{"compound": "fourth transition state in the aqueous cleavage of the Si-N bond of SiF3-N(SiH3)2 (a cluster model of silicon nitride) by acid hydrolysis with H3O⁺", "system": "2 further explicit waters, etchant at 1 mol/L, associative path; at this point: Si-N breaks", "method": "ωB97M-V/SMD//B3LYP-D4", "bond order (Wiberg) of the Si–N linkage to the departing fragment": 0.12, "charge of the central Si in Knizia's intrinsic atomic orbital scheme [e]": 2.11, "IAO partial charge of the leaving nitrogen atom [e]": -1.17}